{"formula": "D022-Al3Mg", "sg": "I4/mmm", "xc": "r²SCAN+rVV10", "electronic DOS in a window of about ±0.2 eV centered on the Fermi energy [states/eV per atom]": 0.356, "mean Fermi velocity ⟨vF⟩ [10⁵ m/s]": 12.82}
{"formula": "LuZrTi2P2", "sg": "I4mm", "xc": "r²SCAN+D3(BJ)", "electronic DOS in a window of about ±0.2 eV centered on the Fermi energy [states/eV per atom]": 0.664}